compound & symmetry & case & functional & remark & result \\
\hline
amorphous 1:2:1 indium-gallium-zinc oxide & - & O atom (neighbours Ga at 1.83 Å (which has 4 O), In at 2.10 Å (6 O), In at 2.14 Å (5 O)), sample 4, generated by quenching, no defect introduced & LAK ΔSCF on r²SCAN geometries & not checked against measurements; a learned potential made the glass & O 1s binding energy relative to the average for oxygen in the defect-free film -0.04 eV \\
CoCp(CO)2 adsorbed on hydroxylated anatase TiO2(001), with 4.7 terminal OH per nm² & - & associative (non-dissociative) adsorption at 0.78 nm⁻² & r²SCAN+rVV10 & the real surface's reconstruction is left out & q$_{ads}$ (Bader, net) 0.03 e; vacuum level shift upon adsorption -0.50 eV \\
IrSi & Pnma & freestanding NW (wire axis ∥ [010], D = 0.47 nm), 4 atoms per unit cell, composition Ir$_2$Si$_2$ & PBEsol on rescaled r²SCAN geometries & not checked against measurements & formation energy per atom relative to the parent bulk crystal at 0 K 1.824 eV/atom; excess energy normalized by the nominal surface area at 0 K 2.44 J m-2 \\
gas-phase reaction Al(C2H5)2I → Al(C2H5)I + C2H5 & - & - & a collision-limit estimate on PBE0-D3(BJ) with Lindemann falloff & not checked against measurements & upper bound on the rate constant as log10(k/s⁻¹), 300 °C, 100 Pa N$_2$ -6.6 \\